DFT results

According to DFT (LDA), GeF2 in Pnma, #62 (uniaxial strain ∥ [010]: +3%) (remark: doubtful) has a hole eff. mass (directional harmonic avg.) of 5.453 m₀.

According to DFT-PBEsol, intermetallic MnFePtCo in P4mm, #99 (uniaxial strain ∥ [001]: -1.5%) has a lattice parameter along the a axis of 2.851 Å, a unit-cell edge length c of 6.193 Å, a crystal density of 12.03 g cm⁻³, a mean nearest-neighbour distance of 2.489 Å, a d_min(Pt–first shell) of 2.639 Å and a largest Pt–ligand distance in the first coordination shell of 3.155 Å.

At the DFT (r2SCAN) level, the silver iron aluminum oxide AgFe2Al3O8 in R3m, #160 shows a magnetization M of 0.00 Bohr magnetons per atom.

At the DFT-PBEsol level, ordered Zr0.5Ti0.5O2 in Cmmm, #65 (biaxially strained by -1% in the (001) plane) shows a volume per atom of 11.3 Å3/atom.

According to DFT-PBE, EuBi2O4Br in P4/mmm has a maximum local spin moment of 6.004 μB.

At the DFT-PBEsol level, Mg3Sb2P4 in P-43m shows a ΔE_f of -0.09 eV per atom.

According to DFT-PBE, CsSnClI2 in P4/mmm has a lattice parameter along the a axis of 6.353 Å, a unit-cell edge length c of 5.560 Å, a crystal density of 4.003 g cm⁻³, a mean nearest-neighbour distance of 3.227 Å, a d_min(I–first shell) of 3.176 Å and a largest I–ligand distance in the first coordination shell of 3.176 Å.

At the DFT-PBE level, the vanadium nickel silicide VNi3Si4 in Pm, #6 (remark: doubtful: it includes the strain energy of another functional's geometry) shows a ΔE_f of -0.39 eV per atom.

According to PET-OMAD-S (machine-learned potential), Zn3MgS2Se2 in Cm, #8 has a ΔE_f of -0.86 eV per atom.

According to DFT (r2SCAN), half-Heusler MnNiSb in F-43m, #216 (under 15 GPa) has a magnetization M of 1.33 Bohr magnetons per atom. As measured, MnNiSb (C1b, F-43m) at ambient pressure has a saturation moment per atom of 1.3 μB.

According to GFN1-xTB (tight binding), ordered WSe1.75Te0.25 in P3m1, #156 (under biaxial strain of -4.5% in the (0001) plane, other dimensions fixed) has an energy relative to the unstrained structure of 55.35 meV per atom and a ⟨σ_∥⟩ (tension positive) of -11.69 GPa.

According to DFT-PBE, Fe2OF3 in Cmcm, #63 (biaxially strained by +1% in the (001) plane) (remark: not the ground state; doubtful) has a density of states within about 0.4 eV of the Fermi energy of 0.677 states/eV per atom and a spin polarization around the Fermi energy of -83.28 %.